Simulation summary

Compound & Symmetry & Case & Functional & Result & measured \\
\hline
Y2MnFeO6 & No. 14 & - & the RPA on the spins' coupling (on r2SCAN+U's orbitals) & RPA energy difference ΔE = E(AFM) − E(FM) -69 meV per magnetic atom & - \\
ZnCoFe4O8 & No. 216 & transition: Curie & HSE06 fit to orders, Monte Carlo & HSE06 Curie temperature by total-energy mapping 194 K & Co0.5Zn0.5Fe2O4 (alloy, spinel, Fd-3m): Curie temperature 448 K (ferrimagnetic Néel temperature, affected by spin relaxation, Mössbauer spectroscopy) \\
Er3Fe2Si3 & No. 63 & (001) surface plane, treated as non-magnetic & PBEsol & surface energy 1.6 J/m^2 & - \\
Ta3GaSi & No. 26 & - & r2SCAN & shear modulus G 130 GPa; elastic modulus 324 GPa & - \\
SrTcO3 & Pnma & - & r2SCAN & E_form -2.4 eV per atom & - \\
TiTa2O6 & C2/m & - & r2SCAN & calculated energy band gap 0.0 eV & - \\
CaPbTi2O6 & No. 31 & - & HSE06 & calculated energy band gap 3.0 eV & - \\
Fe2Co3 & No. 139 & (001) surface plane & r2SCAN & surface energy 2.8 J/m^2 & - \\